First-principles data

crystal  space group  case  method  remark  result
ZrN  Fm-3m  cobalt in an interstitial position  PBEsol on r²SCAN geometries  not checked against measurements  solution energy of Co relative to bulk Co 5.80 eV
TaN  P-6m2  molybdenum at the tantalum position  PBEsol on r²SCAN geometries  not checked against measurements  heat of solution of molybdenum (references: bulk Mo and bulk Ta) 1.35 eV